Computed values

With r2SCAN, we obtain for Np$_2$Ag$_3$LiS$_6$ (No. 12) a nearest-neighbour bond length d(Np–S) of 2.57 Å, a nearest-neighbour bond length d(Ag–S) of 2.58 Å and a nearest-neighbour bond length d(Li–S) of 2.67 Å.
Calculations on Au$_5$MnMg$_4$ (No. 123) with r2SCAN yield a nearest-neighbour bond length d(Mn–Au) of 2.78 Å and a nearest-neighbour bond length d(Mg–Au) of 2.83 Å.
With r2SCAN+U, we obtain for La2MnSnO6 (R-3) a nearest-neighbour bond length d(Sn–O) of 2.06 Å, a nearest-neighbour bond length d(Mn–O) of 2.16 Å and a nearest-neighbour bond length d(La–O) of 2.36 Å.
Calculations on Ga$_2$NiCoY (No. 119) with r2SCAN yield a nearest-neighbour bond length d(Co–Ga) of 2.35 Å, a nearest-neighbour bond length d(Ni–Ga) of 2.35 Å and a nearest-neighbour bond length d(Y–Ga) of 3.16 Å.
Calculations on SnTlRbF$_6$ (No. 163) with r2SCAN yield a nearest-neighbour bond length d(Sn–F) of 1.98 Å, a nearest-neighbour bond length d(Tl–F) of 2.78 Å and a nearest-neighbour bond length d(Rb–F) of 2.88 Å.
Calculations on TbKFr$_2$I$_6$ (No. 225) with r2SCAN+rVV10 yield a nearest-neighbour bond length d(Tb–I) of 3.00 Å, a nearest-neighbour bond length d(K–I) of 3.27 Å and a nearest-neighbour bond length d(Fr–I) of 4.44 Å.
Calculations on V2Co2Pt (P4/mbm) with r2SCAN yield a nearest-neighbour bond length d(V–Co) of 2.34 Å and a nearest-neighbour bond length d(Co–Pt) of 2.61 Å.
With r2SCAN, we obtain for CeMg2Ni9 (R-3m) a shortest Ni–Ni distance of 2.38 Å, a nearest-neighbour bond length d(Ce–Ni) of 2.78 Å and a nearest-neighbour bond length d(Mg–Ni) of 2.79 Å.
With r2SCAN, we obtain for YAg7Al5 (Imm2) a nearest-neighbour bond length d(Ag–Al) of 2.64 Å, a shortest Al–Al distance of 2.66 Å and a nearest-neighbour bond length d(Y–Ag) of 3.07 Å.
With r2SCAN+rVV10, we obtain for C14H12MnN2O4S (P-1) a nearest-neighbour bond length d(H–C) of 1.08 Å, a nearest-neighbour bond length d(C–O) of 1.26 Å, a nearest-neighbour bond length d(N–C) of 1.33 Å, a nearest-neighbour bond length d(C–S) of 1.81 Å and a nearest-neighbour bond length d(Mn–O) of 2.15 Å.
With r2SCAN, we obtain for NpAg$_2$Na$_2$Se$_4$ (No. 12) a nearest-neighbour bond length d(Ag–Se) of 2.61 Å, a nearest-neighbour bond length d(Np–Se) of 2.85 Å and a nearest-neighbour bond length d(Na–Se) of 3.00 Å.
Calculations on AlPd$_3$Y$_2$Si$_4$ (No. 115) with r2SCAN yield a nearest-neighbour bond length d(Pd–Si) of 2.40 Å, a nearest-neighbour bond length d(Al–Si) of 2.54 Å and a nearest-neighbour bond length d(Y–Si) of 3.02 Å.